DFT results

[r²SCAN] amorphous indium gallium zinc oxide with an atomic ratio of In:Ga:Zn = 2:1:3, Zn atom (bonded to 5 O; 2.54 Å from the defect) at interstitial H (charge -1; as a hydroxyl; nearest metals Zn at 2.3 Å, Zn at 2.4 Å, Zn at 2.5 Å, Zn at 2.6 Å and In at 2.8 Å) (remark: not checked against measurements; a learned potential made the glass; metals trap two of the electrons, and in HSE06 such forms are almost never as stable as charge +1; includes a lasting rearrangement of the glass; without the cell's charged background, about 0.2 eV higher per unit of positive charge; with the core hole its sign may differ): initial-state chemical shift of the Zn 1s binding energy from its mean in the defect-free film = 0.69 eV, Zn 1s binding energy shift in the initial-state approximation, relative to the same atom without the defect = 0.29 eV
[r2SCAN+rVV10] fluorinated monoclinic ZrO2(-111), with 18.0 F per nm², band of the Zr-F stretch of F bonded to two Zr (mixed with the antisymmetric Zr-F stretch of F bonded to three Zr; the higher in wavenumber of 2 such; 8 modes per cell), 1.3 nm² per periodic cell (remark: such values missed their lab check in r2SCAN+rVV10; less sure, as it couples to atoms that were held): ν̃_harm of the band's lowest-wavenumber component = 521 cm^-1, maximum harmonic wavenumber among the band's modes = 554 cm^-1, ω_harm for an E-field along the surface normal = 545 cm^-1, harmonic frequency ω as probed by a surface-parallel IR field = 537 cm^-1